alpha-CaAlF5 (C2/c), (11-2) slab | r²SCAN | E_vac − E_VBM: 8.84 eV
KZnAs (P63/mmc) | HSE | computed direct band gap: 1.16 eV
SrI4 (P-1) | r²SCAN | modulus of rigidity (G): 5 GPa | Young's modulus: 13 GPa
CuZnAlTe3 (Cm) | r2SCAN+rVV10 | bulk modulus K: 56 GPa